* FeNiSi$_2$ (P4/mmm): MACE-MPA-0 (machine-learned potential) min. optical phonon freq. at Γ (imag. as negative) 147.1 1/cm